the 180° domain wall on (10-10) in wurtzite Al0.741Zn0.130Hf0.130N, the zigzag inversion boundary IDB*, one random arrangement of 216 sites / r²SCAN+rVV10 / single-domain lattice constant a: 3.194 angstrom / c-axis lattice parameter (single domain): 5.020 angstrom
layered hexagonal AlN doped with 16.7 cat% La, held flat, ε$_{xx}$ = ε$_{yy}$ = -1% referred to the wurtzite phase's (0001) plane, one SQS realization, Al$_{40}$La$_8$N$_{48}$ / DFT (r2SCAN) (remark: not checked against measurements) / lattice parameter a: 3.218 angstrom / c: 5.379 angstrom